r²SCAN+rVV10 run on Mo_3 on β-Si3N4(10-10) (4.5 NH2 nm⁻² and 4.5 NH nm⁻²), most stable flat-lying geometry (remark: may include a change of the surface itself; the flat form isn't level) finished: minimum intra-cluster Mo-Mo bond length = 2.17 Å, nearest-neighbour distance to surface N = 2.35 Å, net Bader charge of the cluster = 0.16 e, Σm_Hirshfeld over the cluster atoms (spin only) = 1.8 μ_B, adhesion energy relative to the free cluster frozen in its supported geometry (positive = bound) = 2.74 eV
r²SCAN+rVV10 run on a 4-atom Mo cluster on α-cristobalite SiO2(101) with 4.9 Si-CH3 per nm², lowest flat-lying form finished: minimum intra-cluster Mo-Mo bond length = 2.26 Å, nearest-neighbour distance to surface H = 2.25 Å, net Bader charge of the cluster = 0.22 e, Σm_Hirshfeld over the cluster atoms (spin only) = 0.0 μ_B, adhesion energy relative to the free cluster frozen in its supported geometry (positive = bound) = 0.74 eV